First-principles data

Formula, Symmetry, Functional, Result
Zr2P2O12S, "Cc, monoclinic", r2SCAN, elastic stiffness constant C44 44.9 GPa; elastic stiffness constant C55 44.4 GPa; elastic stiffness constant C66 41.8 GPa; elastic stiffness constant C15 -0.3 GPa; elastic stiffness constant C25 -16.7 GPa; elastic stiffness constant C35 -9.6 GPa
Cu4TiS4, I-42m, r2SCAN, elastic stiffness constant C11 137 GPa; elastic stiffness constant C12 56.2 GPa; elastic stiffness constant C13 63.2 GPa; elastic stiffness constant C33 117 GPa; elastic stiffness constant C44 40.4 GPa; elastic stiffness constant C66 52.1 GPa